a calculation of effective masses (r²SCAN on HSE06's structure, without spin-orbit coupling) predicts that K2Nb3Br9 (space group C2/m) has a splitting between the spin-up and spin-down conduction band minima of 0.00 eV, a vertical energy gap from the conduction band edge to the next band up of 0.05 eV, a minimum VB1–VB2 splitting over states near the VBM of 0.77 eV, a smallest principal effective mass of holes of 7.94 mₑ, an effective hole mass m_h* along the direction of largest mass of 15.26 mₑ and an energy separation between the VBM and the opposite-spin valence band edge of 0.00 eV.
a calculation of effective masses (r²SCAN on HSE06's structure, without spin-orbit coupling) gives indium(I) tetraiodoindate(III) (InI₂) (space group Pnna) a splitting between the spin-up and spin-down conduction band minima of 0.00 eV, a vertical energy gap from the conduction band edge to the next band up of 0.10 eV, a minimum VB1–VB2 splitting over states near the VBM of 0.00 eV, a smallest principal effective mass of holes of 3.93 mₑ, an effective hole mass m_h* along the direction of largest mass of 7.30 mₑ and an energy separation between the VBM and the opposite-spin valence band edge of 0.00 eV.
a calculation of effective masses (r²SCAN on HSE06's structure, without spin-orbit coupling) gives Al₃InP₄ (space group P4̄3m) a splitting between the spin-up and spin-down conduction band minima of 0.00 eV, a vertical energy gap from the conduction band edge to the next band up of 0.00 eV, a minimum VB1–VB2 splitting over states near the VBM of 0.00 eV, a smallest principal effective mass of holes of 0.64 mₑ, an effective hole mass m_h* along the direction of largest mass of 0.64 mₑ and an energy separation between the VBM and the opposite-spin valence band edge of 0.00 eV.
a calculation of effective masses (r²SCAN on HSE06's structure, without spin-orbit coupling) predicts that cubic rubidium hexafluorogermanate has a splitting between the spin-up and spin-down conduction band minima of 0.00 eV, a vertical energy gap from the conduction band edge to the next band up of 3.45 eV, a minimum VB1–VB2 splitting over states near the VBM of 0.00 eV, a smallest principal effective mass of holes of 19.78 mₑ, an effective hole mass m_h* along the direction of largest mass of 19.78 mₑ and an energy separation between the VBM and the opposite-spin valence band edge of 0.00 eV.
a calculation of effective masses (r²SCAN on HSE06+D3's structure, without spin-orbit coupling) predicts that GaS (space group R3m) has a splitting between the spin-up and spin-down conduction band minima of 0.00 eV, a vertical energy gap from the conduction band edge to the next band up of 0.88 eV, a minimum VB1–VB2 splitting over states near the VBM of 1.56 eV, a smallest principal effective mass of holes of 0.19 mₑ, an effective hole mass m_h* along the direction of largest mass of 1.95 mₑ and an energy separation between the VBM and the opposite-spin valence band edge of 0.00 eV.
a calculation of effective masses (r²SCAN on HSE06's structure, without spin-orbit coupling) gives Ti₃GeO₈ (space group C222) a splitting between the spin-up and spin-down conduction band minima of 0.00 eV, a vertical energy gap from the conduction band edge to the next band up of 0.47 eV, a minimum VB1–VB2 splitting over states near the VBM of 0.08 eV, a smallest principal effective mass of holes of 2.94 mₑ, an effective hole mass m_h* along the direction of largest mass of 3.49 mₑ and an energy separation between the VBM and the opposite-spin valence band edge of 0.00 eV.
a calculation of effective masses (r²SCAN on HSE06+D3's structure, without spin-orbit coupling) predicts that diindium pentatelluride (In₂Te₅) (space group C2/c) has a splitting between the spin-up and spin-down conduction band minima of 0.00 eV, a vertical energy gap from the conduction band edge to the next band up of 0.06 eV, a minimum VB1–VB2 splitting over states near the VBM of 0.00 eV, a smallest principal effective mass of holes of 0.31 mₑ, an effective hole mass m_h* along the direction of largest mass of 1.74 mₑ and an energy separation between the VBM and the opposite-spin valence band edge of 0.00 eV.
a calculation of effective masses (r²SCAN on HSE06's structure, without spin-orbit coupling) predicts that N-Nb2O5 (space group C2/m) has a splitting between the spin-up and spin-down conduction band minima of 0.00 eV, a vertical energy gap from the conduction band edge to the next band up of 0.41 eV, a minimum VB1–VB2 splitting over states near the VBM of 0.01 eV, a smallest principal effective mass of holes of 3.84 mₑ, an energy separation between the VBM and the opposite-spin valence band edge of 0.00 eV and a VB1–VB2 splitting at the VBM of 0.01 eV.
a calculation of effective masses (r²SCAN on HSE06's structure, without spin-orbit coupling) predicts that MgZn3Se4 (space group P-43m) has a splitting between the spin-up and spin-down conduction band minima of 0.00 eV, a vertical energy gap from the conduction band edge to the next band up of 1.43 eV, a minimum VB1–VB2 splitting over states near the VBM of 0.00 eV, a smallest principal effective mass of holes of 0.81 mₑ, an effective hole mass m_h* along the direction of largest mass of 0.81 mₑ and an energy separation between the VBM and the opposite-spin valence band edge of 0.00 eV.
a calculation of effective masses (r²SCAN on HSE06's structure, without spin-orbit coupling) gives Zn₄TeS₃ (space group P4̄3m) a splitting between the spin-up and spin-down conduction band minima of 0.00 eV, a vertical energy gap from the conduction band edge to the next band up of 1.76 eV, a minimum VB1–VB2 splitting over states near the VBM of 0.00 eV, a smallest principal effective mass of holes of 0.73 mₑ, an effective hole mass m_h* along the direction of largest mass of 0.73 mₑ and an energy separation between the VBM and the opposite-spin valence band edge of 0.00 eV.
a calculation of effective masses (r²SCAN on HSE06+D3's structure, without spin-orbit coupling) gives aluminium monoselenide (AlSe) (space group R3̄m) a splitting between the spin-up and spin-down conduction band minima of 0.00 eV, a vertical energy gap from the conduction band edge to the next band up of 1.35 eV, a minimum VB1–VB2 splitting over states near the VBM of 1.51 eV, a smallest principal effective mass of holes of 0.19 mₑ, an effective hole mass m_h* along the direction of largest mass of 2.57 mₑ and an energy separation between the VBM and the opposite-spin valence band edge of 0.00 eV.
a calculation of effective masses (r²SCAN on HSE06's structure, without spin-orbit coupling) gives magnesium telluride (MgTe) (space group F4̄3m) a splitting between the spin-up and spin-down conduction band minima of 0.00 eV, a vertical energy gap from the conduction band edge to the next band up of 2.91 eV, a minimum VB1–VB2 splitting over states near the VBM of 0.00 eV, a smallest principal effective mass of holes of 0.98 mₑ, an effective hole mass m_h* along the direction of largest mass of 0.98 mₑ and an energy separation between the VBM and the opposite-spin valence band edge of 0.00 eV.
a calculation of effective masses (r²SCAN on HSE06's structure, without spin-orbit coupling) gives MoSr₃O₆ (space group P2₁/c) a splitting between the spin-up and spin-down conduction band minima of 0.00 eV, a vertical energy gap from the conduction band edge to the next band up of 0.24 eV, a minimum VB1–VB2 splitting over states near the VBM of 0.00 eV, a smallest principal effective mass of holes of 4.30 mₑ, an effective hole mass m_h* along the direction of largest mass of 9.28 mₑ and an energy separation between the VBM and the opposite-spin valence band edge of 0.00 eV.
a calculation of effective masses (r²SCAN on HSE06's structure, without spin-orbit coupling) predicts that Y2CS (space group R-3m) has a splitting between the spin-up and spin-down conduction band minima of 0.00 eV, a vertical energy gap from the conduction band edge to the next band up of 4.24 eV, a minimum VB1–VB2 splitting over states near the VBM of 0.00 eV, a smallest principal effective mass of holes of 0.48 mₑ, an effective hole mass m_h* along the direction of largest mass of 0.51 mₑ and an energy separation between the VBM and the opposite-spin valence band edge of 0.00 eV.
a calculation of effective masses (r²SCAN on HSE06's structure, without spin-orbit coupling) predicts that 3C-SiC (space group F-43m) has a splitting between the spin-up and spin-down conduction band minima of 0.00 eV, a vertical energy gap from the conduction band edge to the next band up of 3.13 eV, a minimum VB1–VB2 splitting over states near the VBM of 0.00 eV, a smallest principal effective mass of holes of 0.66 mₑ, an effective hole mass m_h* along the direction of largest mass of 0.66 mₑ and an energy separation between the VBM and the opposite-spin valence band edge of 0.00 eV. In the lab, SiC (F-43m) shows a hole mass of 0.45 m_e (3C).
a calculation of effective masses (r²SCAN on HSE06's structure, without spin-orbit coupling) predicts that BeZn₃Se₄ (space group P4̄3m) has a splitting between the spin-up and spin-down conduction band minima of 0.00 eV, a vertical energy gap from the conduction band edge to the next band up of 0.95 eV, a minimum VB1–VB2 splitting over states near the VBM of 0.00 eV, a smallest principal effective mass of holes of 0.76 mₑ, an effective hole mass m_h* along the direction of largest mass of 0.76 mₑ and an energy separation between the VBM and the opposite-spin valence band edge of 0.00 eV.
a calculation of effective masses (r²SCAN on HSE06's structure, without spin-orbit coupling) gives KInBr4 (space group Pnna) a splitting between the spin-up and spin-down conduction band minima of 0.00 eV, a vertical energy gap from the conduction band edge to the next band up of 0.37 eV, a minimum VB1–VB2 splitting over states near the VBM of 0.00 eV, a smallest principal effective mass of holes of 2.35 mₑ, an effective hole mass m_h* along the direction of largest mass of 11.85 mₑ and an energy separation between the VBM and the opposite-spin valence band edge of 0.00 eV.
a calculation of effective masses (r²SCAN on HSE06's structure, without spin-orbit coupling) predicts that AlGa₂N₃ (space group Imm2) has a splitting between the spin-up and spin-down conduction band minima of 0.00 eV, a vertical energy gap from the conduction band edge to the next band up of 3.41 eV, a minimum VB1–VB2 splitting over states near the VBM of 0.00 eV, a smallest principal effective mass of holes of 0.59 mₑ, an effective hole mass m_h* along the direction of largest mass of 2.28 mₑ and an energy separation between the VBM and the opposite-spin valence band edge of 0.00 eV.